Calculated properties

formula	symmetry	case	theory	result
Sr$_{2}$HfTiO$_{6}$	I4/m	(110) in-plane biaxial strain of +3%	PBEsol	lattice parameter c 8.291 Å; volumetric mass density 6.266 g/cm^3; mean nearest-neighbour distance 2.120 Å; minimum distance from Sr to its nearest neighbors 2.642 Å; maximum first-shell bond length around strontium 3.193 Å; (110) out-of-plane strain -1.547 %
Cu$_{2}$AlGaO$_{4}$	P$\bar{3}$m1	-	r²SCAN	formation energy -1.87 eV atom⁻¹